Computed values

compound	space group	system	theory	remark	top zone-centre optical mode [cm^-1]
Nb2 Pt1	I4/mcm	at p = 12 GPa	GGA-PBEsol	without LO-TO splitting	291